## Se-doped 3C-SiC (F-43m) with 6.25% of the C sites substituted (3.0×10²¹ cm⁻³), neutral dopants arranged periodically, fixed undoped r2SCAN cell, without spin-orbit interaction
DFT (r2SCAN) results
remark: the same calculation in HSE06 missed its lab check
electron optical mass (pristine host, rigid-band model, same carrier concentration): 0.464 m₀
ħω_p (unscreened, undoped host in the RBA, equal electron density): 4.24 eV

## α-quartz GeO2 in P3121, Li on Ge's site
r²SCAN with HSE06 band edges results
remark: the host's gap may be too narrow; the carriers probably lie mostly on the host's atoms
(-/2-) charge transition level above the VBM: 3.69 eV
(-/2-) charge transition level below the CBM: 1.80 eV

## amorphous phase of In-Ga-Zn-O with 1:3:6 cation stoichiometry, O atom (bonded to 1 Ga and 3 Zn; 2.42 Å from the defect) at interstitial H (charge +1; as a hydroxyl; nearest metals Zn at 2.3 Å, Zn at 2.4 Å, Ga at 2.5 Å, Zn at 2.6 Å and Ga at 2.7 Å)
DFT (r2SCAN) results
remark: not checked against measurements; a learned potential made the glass; without the cell's charged background, about 0.2 eV higher per unit of positive charge; with the core hole its sign may differ
initial-state O 1s core-level binding energy shift relative to the O average in the defect-free film: -0.26 eV
O 1s binding energy shift in the initial-state approximation, relative to the same atom without the defect: 0.18 eV

## β-Si$_3$N$_4$(0001) with NH$_2$ and NH coverages of 6.0 and 6.0 nm⁻², etch step (*N)2SiF2 + PF3(g) → (*N)SiF3 + *N(PF2) (PF3 breaking the Si-N back bond; once the site has reacted with 1 HF; the site also has a dative bond to *NH2), cell area 1.50 nm²
r²SCAN+rVV10 results
remark: other bonds change too
outward supercell dipole with surface-bound products minus that of the starting surface: -0.08 e Å

## a-In-Zn-O (cation ratio In:Zn = 2:1), O atom (neighbours Zn at 2.06 Å (which has 4 O), In at 2.14 Å (3 O), In at 2.18 Å (6 O), In at 2.22 Å (6 O); 2.82 Å from the defect) at an O vacancy holding one H (charge -1; as H on metal; the missing O was bonded to 3 In; nearest metals In at 1.8 Å, In at 2.1 Å, In at 2.7 Å, In at 3.5 Å and In at 3.6 Å)
DFT (r2SCAN) results
remark: not checked against measurements; a learned potential made the glass; it may ionize in a larger cell; metals trap two of the electrons, and in HSE06 such forms are almost never as stable as charge +1; without the cell's charged background, about 0.2 eV higher per unit of positive charge; with the core hole its sign may differ
initial-state O 1s core-level binding energy shift relative to the O average in the defect-free film: 0.12 eV
O 1s binding energy shift in the initial-state approximation, relative to the same atom without the defect: 0.43 eV

## diamond-cubic Ge in Fd-3m, In on Ge's site next to a vacancy of Ge, at the measured lattice, charge -2, spin 1/2, about C2h symmetry, nucleus: Ge with 3 Ge at 2.46 to 2.49 Å and 1 In at 2.83 Å, 3.74 Å from the atom with the most spin, mean of 2 alike
hybrid DFT (HSE06) results
remark: probably depends on the cell's size; sensitive to the k-mesh
∫(ρ↑ − ρ↓) dV over the atom's Voronoi cell: -0.002 electrons
integrated s spin density inside the atomic PAW sphere: -0.002 electrons

## amorphous HfO$_2$ capacitor with TiN(001) electrodes, Ti atom (bonded to 5 N at 2.01 to 2.16 Å; 2.2 Å from the defect's centre; in the electrode's outer plane) at an O vacancy (2.2 Å into the amorphous HfO2 from the electrode's outer plane) in a stack
LAK ΔSCF on r²SCAN geometries results
remark: atoms' shifts narrowly missed their lab check; one small model of the interface; the stack has a lower, rebuilt form; includes a wider rearrangement of the stack; atoms move off their sites
Ti 2p3/2 core-electron binding energy (CEBE) from the Fermi level, with one-line calibration to experiment: 454.96 eV
Ti 2p core-electron binding energy (CEBE) minus its mean inside the electrode without the defect: -0.10 eV

## amorphous phase of In-Ga-Zn-O with 10:1:1 cation stoichiometry, In atom (bonded to 5 O; 3.52 Å from the defect) at an O vacancy holding one H (charge -1; as H on metal; the missing O was bonded to 2 In and 1 Ga; nearest metals In at 1.6 Å, In at 2.1 Å, Ga at 2.4 Å, Zn at 3.6 Å and In at 3.9 Å)
DFT (r2SCAN) results
remark: not checked against measurements; a learned potential made the glass; it may ionize in a larger cell; metals trap two of the electrons, and in HSE06 such forms are almost never as stable as charge +1; without the cell's charged background, about 0.2 eV higher per unit of positive charge; with the core hole its sign may differ
initial-state In 1s core-level binding energy shift relative to the In average in the defect-free film: 0.19 eV
In 1s binding energy shift in the initial-state approximation, relative to the same atom without the defect: 0.00 eV

## O dangling bond with two Hf back bonds close to the interface of amorphous HfO$_2$ on monolayer MoS$_2$, 1.2 Å into the amorphous HfO2 from interface 1, total charge 0, reaction: O-H + H′2 → O-H′ + HH′
RPBE results
remark: one path at one site in one model; not checked against measurements
initial-state energy relative to the isolated neutral passivated site and gas-phase H$_2$: 0.43 eV
transition-state energy E$_{TS}$ referenced to the isolated neutral passivated dangling bond and H$_2$(g): 1.55 eV
E$_{FS}$ relative to isolated neutral passivated site + H$_2$(g): 0.43 eV

## (10$\bar{1}$0) face of AlN with no preadsorbed species, etch step *AlCl + Cl2(g) → *AlCl-Cl + Cl (on 1 Al), where Cl is shared with Al (Cl2 splitting its Cl-Cl bond; once the site has reacted with 1 Cl2), cell area 0.93 nm²
r²SCAN+rVV10 results
remark: not checked against measurements
initial-state adsorption energy E$_{ad}$ (negative for binding): -1.12 eV

## reaction Al(acac)Cl* → AlCl* + acac* on Al/Cu-terminated θ-CuAl2(101), acac: acetylacetonate
harmonic transition-state theory on rev-vdW-DF2 results
remark: this method missed its lab check on barriers; DFT didn't follow the whole path
log10 of the rate constant of the forward reaction in s⁻¹ at 200 °C: 2.4
log10 of the rate constant of the forward reaction in s⁻¹ at 300 °C: 4.6
log10 of the rate constant of the forward reaction in s⁻¹ at 400 °C: 6.1
log10(k$_{rev}$/s⁻¹) at 300 °C, per site at unit coverages: 9.0

## HfZrO$_4$ in Pc, Al–La complex (Al$_{\mathrm{Hf}}$–La$_{\mathrm{Zr}}$), polar orthorhombic phase, Hf and Zr in alternate (001) planes, charge -1, spin 1/2, about C1 symmetry, nucleus: O with 2 Zr at 2.05 to 2.16 Å and 1 Hf at 2.12 Å, 4.57 Å from the atom with the most spin
hybrid DFT (HSE06) results
remark: this charge is never the stable one
isotropic hyperfine interaction with the oxygen-17 nucleus: -2.38 MHz
¹⁷O anisotropic HFCC A$_{aniso}$ (A∥ = A$_{iso}$ + 2A_aniso): -2.80 MHz
electric quadrupole interaction constant eQV_zz/h of O-17: 1.70 MHz
EFG asymmetry parameter η: 0.64
∫(ρ↑ − ρ↓) dV over the atom's Voronoi cell: 0.015 electrons
site-projected net spin of p character (PAW sphere): 0.013 electrons

## elementary step Si$_3$H$_8$* → SiH$_3$SiH$_2$* + SiH$_3$* on the Si-terminated C54-TiSi$_2$(111) slab bearing 3.7 N(CH$_3$)$_2$ species per nm², supercell area of 1.36 nm²
optB88-vdW//rev-vdW-DF2 results
remark: the same calculation in rev-vdW-DF2 missed its lab check on clean surfaces' barriers; the layer rearranges into a higher form than its reference, and a lower one may exist; a lower path, on which other bonds change too, may exist; it binds differently on the clean surface
coverage-induced shift of the transition-state energy from its clean-surface value, both relative to the gas phase: 1.18 eV

## m-ZrO$_2$, Ti–vacancy complex (Ti$_{\mathrm{Zr}}$–V$_{\mathrm{O}}$), charge -1, spin 1/2, on the O site with 3 Zr at a mean 2.09 Å, about C1 symmetry, nucleus: O with 2 Zr at 2.03 to 2.05 Å and 1 Ti at 2.06 Å, 2.06 Å from the atom with the most spin
DD-PBE0 on HSE06 geometries results
isotropic hyperfine interaction with the oxygen-17 nucleus: 4.77 MHz
¹⁷O anisotropic HFCC A$_{aniso}$ (A∥ = A$_{iso}$ + 2A_aniso): -1.67 MHz
electric quadrupole interaction constant eQV_zz/h of O-17: 0.56 MHz
∫(ρ↑ − ρ↓) dV over the atom's Voronoi cell: 0.009 electrons

## gaseous ScBrI2
ωB97X-D3(BJ) results
dipole moment: 0.19 D

## C in Fd-3m, Be on C's site next to Mg on C's site, charge +1, spin 1/2, about Cs symmetry, nucleus: Mg with 1 Be at 1.91 Å and 8 C at 2.02 to 2.58 Å, part of the defect, 2.02 Å from the atom with the most spin
hybrid DFT (HSE06) results
remark: the isotropic part lacks core polarization
isotropic HFCC of magnesium-25: 4.68 MHz
anisotropic ²⁵Mg hyperfine coupling constant b (A∥ = a + 2b): 3.34 MHz

## amorphous Ga-Zn oxide (Ga:Zn = 5:1), O atom (bonded to 3 Ga; to 3 Ga and 1 Zn without the defect; 2.86 Å from the defect) at an O vacancy holding one H (charge +1; as H on metal; the missing O was bonded to 3 Ga; nearest metals Ga at 1.8 Å, Ga at 1.8 Å, Ga at 2.0 Å, Zn at 2.9 Å and Ga at 3.0 Å)
DFT (r2SCAN) results
remark: such values missed their lab check; a learned potential made the glass
nuclear quadrupole coupling constant C_Q of ¹⁷O: 4.78 MHz
EFG asymmetry parameter η: 0.27

## wurtzite GaN in P63mc, P on N's site next to interstitial Be, charge +1, spin 1/2, about Cs symmetry, nucleus: Ga with 4 N at 1.93 to 1.97 Å, 3.88 Å from the atom with the most spin
hybrid DFT (HSE06) results
remark: this charge is never the stable one
e²qQ/h for ⁶⁹Ga: 9.44 MHz
EFG asymmetry parameter η: 0.25
∫(ρ↑ − ρ↓) dV over the atom's Voronoi cell: 0.005 electrons
integrated s spin density inside the atomic PAW sphere: 0.002 electrons
site-projected net spin of p character (PAW sphere): 0.001 electrons
d-orbital spin population in the atom's PAW sphere: 0.001 electrons

## a-In-Zn-O (cation ratio In:Zn = 1:3), Zn atom (with a share of the trapped electrons; neighbours O at 1.97, 2.09 and 2.12 Å; nearest metal In at 2.55 Å; 4.7 Å from the defect) at interstitial H (charge -1; as a hydroxyl; nearest metals In at 2.6 Å, Zn at 2.7 Å, In at 2.7 Å, Zn at 2.9 Å and Zn at 2.9 Å)
LAK ΔSCF on r²SCAN geometries results
remark: not checked against measurements; a learned potential made the glass; it may ionize in a larger cell; metals trap two of the electrons, and in HSE06 such forms are almost never as stable as charge +1; includes a lasting rearrangement of the glass; without the cell's charged background, about 0.2 eV higher per unit of positive charge
XPS chemical shift ΔE$_b$ of the Zn 2p level relative to its mean in the defect-free film: 0.27 eV

## the reaction Al(CH3)2Br* → Al(CH3)2* + Br* on Al-terminated D023-ZrAl3(110)
r²SCAN+rVV10//rev-vdW-DF2 results
remark: the same calculation in rev-vdW-DF2 missed its lab check
forward activation barrier from the adsorbed reactant: 0.05 eV
energy of the activated complex relative to the reactant in the gas phase: -1.62 eV

## one chlorine atom introduced into the amorphous TaC structure, in one cell, at the most stable site, with nearby atoms Ta 2.57, Ta 2.57, Ta 2.60, Ta 2.61, C 2.84, C 2.90 Å away
DFT (r2SCAN) results
remark: a most stable site has a host atom moved to another place, and a lower one may have been missed; a learned potential made the glass
Cl Bader charge: -0.74 e
partial atomic volume Ω_Cl (rough estimate): 13.7 Å³
maximum atomic displacement in the host (occurring for Ta): 2.87 angstrom

## amorphous phase of In-Ga-Zn-O with 3:2:1 cation stoichiometry, Zn atom (neighbours O at 1.87, 1.91 and 2.06 Å; nearest metal Ga at 2.66 Å; 1.68 Å from the defect) at an O vacancy with one H 3.4 Å away (charge 0; as H on metal; the missing O was bonded to 1 Ga and 3 Zn; the metals nearest to the vacant site are Zn at 1.7 Å, Ga at 1.8 Å, Zn at 2.0 Å, In at 3.2 Å and Ga at 3.5 Å)
LAK on r²SCAN geometries results
remark: not checked against measurements; a learned potential made the glass; the isotropic part lacks core polarization; this form is never the stable one in HSE06
contact hyperfine coupling to the Zn-67 nucleus: 142 MHz
⁶⁷Zn hyperfine coupling A$_{xx}$ (smallest-magnitude principal value): 128 MHz
principal ⁶⁷Zn hyperfine coupling constant of intermediate magnitude: 134 MHz
⁶⁷Zn hyperfine tensor eigenvalue of greatest magnitude: 163 MHz

## orthorhombic PdSi in Pnma, isolated 1.84 nm thick (001) slab, 24 atomic layers thick, terminated on each side by Si 0.73 Å above the next Pd plane before relaxation, current in the [100] direction at 300 K
RPBE on rescaled r²SCAN geometries results
remark: not checked against measurements
ballistic electrical conductance per unit width with a rigid -0.2 eV shift of the Fermi level: 9.34 G₀/nm
ballistic electrical conductance per unit width with a rigid -0.1 eV shift of the Fermi level: 8.85 G₀/nm
ballistic electrical conductance per unit width with a rigid +0.1 eV shift of the Fermi level: 11.5 G₀/nm
ballistic electrical conductance per unit width with a rigid +0.2 eV shift of the Fermi level: 12.9 G₀/nm

## CH3OH adsorbed on Ir(211) precovered with 9.1 CO per nm², 1.09 nm² cell
RPBE//rev-vdW-DF2 results
remark: the same calculation in rev-vdW-DF2 missed its lab check on clean surfaces
E$_{ads}$ (negative if bound): 0.52 eV
adsorption energy difference from the bare surface (positive if weaker): 0.79 eV